tetragonal MnLiSb (space group P4/nmm)
functional: DFT-PBE
volumetric mass density: 5.16 g/cm3
formation energy ΔE<sub>cp</sub> relative to the most competing phases: 2 meV atom⁻¹
cohesive energy per atom: 3.03 eV atom⁻¹

YBiS3 (space group Pnma)
functional: r2SCAN+rVV10
volumetric mass density: 5.67 g/cm3
formation energy ΔE<sub>cp</sub> relative to the most competing phases: 5 meV atom⁻¹
cohesive energy per atom: 4.66 eV atom⁻¹

orthorhombic KCsSe (space group Pnma)
functional: r2SCAN+rVV10
volumetric mass density: 3.70 g/cm3
cohesive energy per atom: 2.81 eV atom⁻¹

tetragonal VRb<sub>3</sub>NF<sub>5</sub> (space group I4/m)
functional: r2SCAN+U
volumetric mass density: 3.57 g/cm3
formation energy ΔE<sub>cp</sub> relative to the most competing phases: 87 meV atom⁻¹

monoclinic Co<sub>2</sub>AsO<sub>4</sub>Cl (space group P2<sub>1</sub>/m)
functional: DFT-r2SCAN
volumetric mass density: 4.36 g/cm3
formation energy ΔE<sub>cp</sub> relative to the most competing phases: 16 meV atom⁻¹
cohesive energy per atom: 4.38 eV atom⁻¹

anti-CdI2-type dititanium oxide
functional: r2SCAN+rVV10
volumetric mass density: 5.14 g/cm3
formation energy ΔE<sub>cp</sub> relative to the most competing phases: 8 meV atom⁻¹
cohesive energy per atom: 6.25 eV atom⁻¹
density of states at the Fermi level: 0.31 per eV per atom
expt.: density = 5 g/cm³ (hexagonal, X-ray density)

Bi2TeSe (space group P3m1)
functional: r2SCAN+rVV10
volumetric mass density: 7.99 g/cm3
formation energy ΔE<sub>cp</sub> relative to the most competing phases: 4 meV atom⁻¹
cohesive energy per atom: 2.88 eV atom⁻¹
density of states at the Fermi level: 0.035 per eV per atom

LiFe4CrO8 (space group C2/m)
functional: r2SCAN+U
volumetric mass density: 4.75 g/cm3
formation energy ΔE<sub>cp</sub> relative to the most competing phases: 4 meV atom⁻¹

rhombohedral Sn<sub>3</sub>Pb<sub>2</sub>Te<sub>5</sub> (space group R-3m)
functional: DFT-r2SCAN
volumetric mass density: 7.00 g/cm3
formation energy ΔE<sub>cp</sub> relative to the most competing phases: 6 meV atom⁻¹
cohesive energy per atom: 3.03 eV atom⁻¹

trigonal Li<sub>2</sub>GeAs (space group P-3m1)
functional: DFT-r2SCAN
volumetric mass density: 3.62 g/cm3
formation energy ΔE<sub>cp</sub> relative to the most competing phases: 27 meV atom⁻¹
cohesive energy per atom: 3.01 eV atom⁻¹
density of states at the Fermi level: 0.13 per eV per atom

hexagonal TcCrBa<sub>2</sub>O<sub>6</sub> (space group P6<sub>3</sub>mc)
functional: r2SCAN+U
volumetric mass density: 6.43 g/cm3
formation energy ΔE<sub>cp</sub> relative to the most competing phases: 7 meV atom⁻¹
density of states at the Fermi level: 0.42 per eV per atom

xenotime-type scandium arsenate
functional: DFT-r2SCAN
volumetric mass density: 4.41 g/cm3
formation energy ΔE<sub>cp</sub> relative to the most competing phases: -155 meV atom⁻¹

rhombohedral Rb<sub>2</sub>Te (rubidium telluride) (space group R-3)
functional: r2SCAN+rVV10
volumetric mass density: 2.77 g/cm3
formation energy ΔE<sub>cp</sub> relative to the most competing phases: 130 meV atom⁻¹
cohesive energy per atom: 2.46 eV atom⁻¹
expt.: Rb2Te (phase not stated): density = 3.62 g/cm³ (pycnometric)

tetragonal CuHfGe (space group I4/mmm)
functional: DFT-r2SCAN
volumetric mass density: 10.96 g/cm3
formation energy ΔE<sub>cp</sub> relative to the most competing phases: -64 meV atom⁻¹
cohesive energy per atom: 5.26 eV atom⁻¹
density of states at the Fermi level: 0.24 per eV per atom

orthorhombic Ba<sub>4</sub>PI<sub>4</sub>F (space group I222)
functional: r2SCAN+rVV10
volumetric mass density: 4.54 g/cm3
formation energy ΔE<sub>cp</sub> relative to the most competing phases: 176 meV atom⁻¹
cohesive energy per atom: 4.02 eV atom⁻¹

tetragonal NbTaC<sub>2</sub> (space group I4<sub>1</sub>/amd)
functional: DFT-r2SCAN
volumetric mass density: 11.06 g/cm3
formation energy ΔE<sub>cp</sub> relative to the most competing phases: 22 meV atom⁻¹
cohesive energy per atom: 8.07 eV atom⁻¹
density of states at the Fermi level: 0.32 per eV per atom

tetragonal YLiTe<sub>2</sub> (space group I4<sub>1</sub>/amd)
functional: DFT-r2SCAN
volumetric mass density: 5.00 g/cm3
formation energy ΔE<sub>cp</sub> relative to the most competing phases: 26 meV atom⁻¹
cohesive energy per atom: 4.07 eV atom⁻¹

rhombohedral Sc<sub>2</sub>Co<sub>2</sub>Ba<sub>4</sub>O<sub>11</sub> (space group R-3m)
functional: r2SCAN+U
volumetric mass density: 5.38 g/cm3
formation energy ΔE<sub>cp</sub> relative to the most competing phases: -8 meV atom⁻¹

tetragonal Th<sub>2</sub>Ge (space group I4/mcm)
functional: DFT-r2SCAN
volumetric mass density: 10.62 g/cm3
formation energy ΔE<sub>cp</sub> relative to the most competing phases: -12 meV atom⁻¹
cohesive energy per atom: 5.89 eV atom⁻¹
density of states at the Fermi level: 0.60 per eV per atom

tetragonal TiLa<sub>2</sub>O<sub>5</sub> (space group I4mm)
functional: DFT-r2SCAN
volumetric mass density: 5.78 g/cm3
cohesive energy per atom: 6.92 eV atom⁻¹
expt.: TiLa2O5 (Pnma): density = 5.5 g/cm³

monoclinic CsCrBr<sub>3</sub> (cesium chromium tribromide) (space group C2/c)
functional: r2SCAN+U+rVV10
volumetric mass density: 4.47 g/cm3
formation energy ΔE<sub>cp</sub> relative to the most competing phases: -35 meV atom⁻¹

cubic AlIrTaLi (space group F-43m)
functional: DFT-PBE
volumetric mass density: 11.56 g/cm3
cohesive energy per atom: 5.80 eV atom⁻¹

monoclinic CuLa<sub>2</sub>KS<sub>6</sub> (space group C2/c)
functional: DFT-r2SCAN
volumetric mass density: 3.81 g/cm3
formation energy ΔE<sub>cp</sub> relative to the most competing phases: -4 meV atom⁻¹
cohesive energy per atom: 4.63 eV atom⁻¹

B2Se3Cl3 (space group P6/m)
functional: r2SCAN+rVV10
volumetric mass density: 2.62 g/cm3
formation energy ΔE<sub>cp</sub> relative to the most competing phases: 76 meV atom⁻¹
cohesive energy per atom: 3.65 eV atom⁻¹

cubic perovskite cesium calcium bromide
functional: DFT-r2SCAN
volumetric mass density: 3.68 g/cm3
formation energy ΔE<sub>cp</sub> relative to the most competing phases: -16 meV atom⁻¹
cohesive energy per atom: 3.61 eV atom⁻¹
expt.: CsCaBr3 (Pm-3m): density = 3.72 g/cm³ (Eu2+-doped)

rhombohedral TlSbTe<sub>2</sub> (thallium antimony telluride) (space group R-3m)
functional: DFT-PBE
volumetric mass density: 6.93 g/cm3
formation energy ΔE<sub>cp</sub> relative to the most competing phases: -35 meV atom⁻¹
cohesive energy per atom: 2.61 eV atom⁻¹
expt.: density = 7.26 g/cm³

tetragonal ZnRh<sub>2</sub>Fe (space group P4/mmm)
functional: DFT-r2SCAN
volumetric mass density: 10.20 g/cm3
formation energy ΔE<sub>cp</sub> relative to the most competing phases: -26 meV atom⁻¹
cohesive energy per atom: 4.65 eV atom⁻¹
density of states at the Fermi level: 0.22 per eV per atom

trigonal PbSr<sub>2</sub>F<sub>6</sub> (space group P-3m1)
functional: DFT-r2SCAN
volumetric mass density: 5.53 g/cm3
formation energy ΔE<sub>cp</sub> relative to the most competing phases: 1 meV atom⁻¹
cohesive energy per atom: 4.98 eV atom⁻¹

orthorhombic Cd<sub>6</sub>SrBaRb (space group Imm2)
functional: DFT-r2SCAN
volumetric mass density: 5.79 g/cm3
cohesive energy per atom: 1.47 eV atom⁻¹
density of states at the Fermi level: 0.75 per eV per atom

hexagonal InCsI₄ (space group P6₂22)
functional: DFT-PBE
volumetric mass density: 2.79 g/cm3
formation energy ΔE<sub>cp</sub> relative to the most competing phases: 9 meV atom⁻¹
cohesive energy per atom: 2.29 eV atom⁻¹

cubic KAsO<sub>3</sub> (potassium metaarsenate) (space group I4<sub>1</sub>32)
functional: DFT-r2SCAN
volumetric mass density: 4.41 g/cm3
formation energy ΔE<sub>cp</sub> relative to the most competing phases: 142 meV atom⁻¹
cohesive energy per atom: 3.98 eV atom⁻¹

L21 Zn<sub>2</sub>AuAg
functional: DFT-r2SCAN
volumetric mass density: 11.66 g/cm3
formation energy ΔE<sub>cp</sub> relative to the most competing phases: -5 meV atom⁻¹
cohesive energy per atom: 2.47 eV atom⁻¹
density of states at the Fermi level: 0.23 per eV per atom